Simulation summary

Calculations on ZrMn$_{6}$GaSn$_{5}$ (P$\bar{6}$m2) with DFT (r2SCAN) yield a metric chroma (C*) of 3, a CIELAB lightness of 78.6, a red–green coordinate a* of 1, a CIELAB yellow-blue coordinate b* of 3, a smallest principal plasma frequency ħω_p of 1.14 eV and an E$_{p}$,mid/E$_{p}$,max of the three principal plasma energies of 0.55.